First-principles data

We ran rVV10 on an ultrathin sheet of Sn2GeZnO4 (Pm) (1-layer) and found that its orientationally averaged effective hole mass (harmonic average) is 3.650 mₑ.

When a neutral V_S center in ZnS (I-4m2) (S-rich chemical potentials, 32 atoms per supercell, biaxial ε_∥ = -1.2% in (001)) is calculated with SevenNet-l3i5 (machine-learned potential), the ΔE_f is 3.79 eV.

When the (111) surface of L12 Ni3Fe (Pm-3m) (4.0 Å film) is calculated with PBEsol, the surface energy is 2.37 J m-2.

We ran PBEsol on Al substituting for Ge in Li4Ag2ZnGe (R3m) (1 in 4) (remark: doubtful) and found that its substitution energy E_sub is 0.32 eV.

When an ultrathin sheet of HfSnSe4 (P2/m) (layer count 2) is calculated with LDA, the electronic DOS in a window of about ±0.2 eV centered on the Fermi energy is 0.277 states/eV per atom.

When a δ-TiN(001) slab (10.4-Å-thick slab) is calculated with PBE, the electronic DOS in a window of about ±0.2 eV centered on the Fermi energy is 0.407 states/eV per atom.

When the (100) surface of GaAl2PAs2 (Imm2) (8.0 Å film) is calculated with LAK, the VBM depth below vacuum is 5.74 eV.

We ran PBE on a neutral Te vacancy (site 1 of 4) in ZrSnTe4 (P3m1) (24-atom cell) and found that its electronic DOS in a window of about ±0.4 eV centered on the Fermi energy is 0.569 states/eV per atom.

As measured, Si3N4 (c (cubic), Fd-3m) has a band gap of 4.8 eV. We ran PBE+D3(BJ) on beta-Si3N4 (P63/m) and found that its calculated smallest direct gap is 4.440 eV.

When a neutral O vacancy (next to 2 Nb) in Ba2TiNbO6 (P4/mmm) (30-atom cell) is calculated with revPBE, the electronic DOS in a window of about ±0.4 eV centered on the Fermi energy is 0.322 states/eV per atom.

We ran PBEsol on a neutral V_C center in Nb2CAs MAX phase (supercell of 32 atoms) and found that its electronic DOS in a window of about ±0.4 eV centered on the Fermi energy is 0.359 states/eV per atom.

We ran PET-OMAD-S (machine-learned potential) on a neutral V_As center in TaAs (P-6m2) (supercell size: 36 atoms, chemical potential limit: As-rich) and found that its ΔE_f is 3.96 eV.

We ran LDA on an ultrathin sheet of MgSn3O4 (I4mm) (1-layer) and found that its electron band mass is 1.24 mₑ.

When a (001) film of GdN (about 12 Å thick) is calculated with PBE, the net magnetization is 3.50 μB/atom.

We ran PBE+D3(BJ) on a Cl_Se center (site 3 of 3) in ordered Hf0.5Ti0.5S0.5Se1.5 (P3m1) (1 of 12 replaced) and found that its a-axis length is 3.575 Å, its c is 11.82 Å, its mean dopant–neighbour distance over the 3 closest atoms is 2.559 Å and its volumetric strain based on volume per atom is 0.181 %.

When a WN(10-10) slab (P63mc) (5.0-Å-thick slab) is calculated with r2SCAN (remark: doubtful: it includes the strain energy of another functional's geometry), the surface energy is 1.10 J m-2.

We ran r2SCAN on an IrCu5(100) slab (C2/m) (12.5-Å-thick slab) and found that its vacuum work function is 5.06 eV.

When a MnFeNi(110) slab (I4mm) (3.4-Å-thick slab) is calculated with PBEsol, the electronic DOS in a window of about ±0.2 eV centered on the Fermi energy is 1.096 states/eV per atom, the degree of spin polarisation around E_F is -41.22 % and the maximum local spin moment is 3.569 μ_B.

When a TaMo2(100) slab (Fmmm) (6.3-Å-thick slab) is calculated with r2SCAN, the surface energy is 3.55 J m-2.

When an ordered Cs0.5Na0.5Au(110) slab (P4/mmm) (5.6-Å-thick slab) is calculated with PBEsol (remark: doubtful: it includes the strain energy of another functional's geometry), the surface energy is 0.34 J m-2.

When a neutral V_W center in 2H-WS2 (P63/mmc) (supercell size: 24 atoms, chemical potential limit: W-rich) is calculated with PET-OMat-S (machine-learned potential) (remark: doubtful: it includes the strain energy of another functional's geometry), the ΔE_f is 6.08 eV.

When a Ga_Al center in NaAlSi (P4/nmm) (1 of 8 replaced) is calculated with PET-OMAD-S (machine-learned potential), the substitution energy E_sub is 0.18 eV.

We ran PBEsol on a Pb_In center in a sheet of ordered In0.5Ga0.5Se (1 of 9 replaced) (remark: doubtful: the moment doesn't fit the electron count, so bands are partly filled on this k-mesh) and found that its total magnetic moment per cell is 0.500 μ_B and its maximum local spin moment is 0.078 μ_B.

We ran vdW-DF on a neutral V_Mg center (site 2 of 3) in ordered Mg0.5Zn0.5Se (P3m1) (supercell of 36 atoms) (remark: doubtful: the moment doesn't fit the electron count, so bands are partly filled on this k-mesh) and found that its total magnetic moment per cell is 1.156 μ_B and its maximum local spin moment is 0.273 μ_B.

When a thin film exposing the (001) face of SrSi2 (thickness ≈ 8 Å, Ge substituted for the outermost Si) is calculated with AM05, the electronic DOS in a window of about ±0.2 eV centered on the Fermi energy is 0.614 states/eV per atom.

When a neutral V_Ge center (site 4 of 5) in GeC (P3m1) (supercell of 30 atoms) is calculated with LDA, the maximum local spin moment is 0.002 μ_B.

We ran PBEsol on a neutral V_Rh center in spinel MgRh2O4 (28-atom supercell, elemental reference states) (remark: doubtful: it includes the strain energy of another functional's geometry) and found that its ΔE_f is 0.99 eV.

We ran PBE on a Ga_Sn center (next to 6 Se) in a sheet of ordered SnSe1.5S0.5 (1 of 12 replaced) (remark: doubtful) and found that its total magnetic moment per cell is 1 μ_B.

We ran r2SCAN on an ordered Cd0.5Hg0.5Se0.5Te0.5(11-20) slab (P3m1) (6.8-Å-thick slab) and found that its calculated smallest direct gap is 1.662 eV.

We ran PBE on a tetragonal Nb4N3(100) slab (10.9-Å-thick slab) and found that its electronic DOS in a window of about ±0.2 eV centered on the Fermi energy is 0.459 states/eV per atom.

We ran MACE-MPA-0 (machine-learned potential) on Sn2HfGe3Si2O16 (Pmm2) and found that its Hill-averaged shear modulus G_H is 117.3 GPa, its Young's modulus (Voigt–Reuss–Hill average) is 296.7 GPa, its Γ-point frequency of the computational cell's topmost phonon branch is 827.5 1/cm and its ΔH_mix relative to SnGe2SiO8 (Imm2) and SnHf2SiO8 (Imm2) is 12.68 meV/atom.

We ran PBE on La3YAl4O12 (Im-3m) (remark: doubtful: it includes the strain energy of another functional's geometry) and found that its ΔH_mix relative to LaAlO3 (Pm-3m) and YAlO3 (Pm-3m) is 3.161 meV/atom.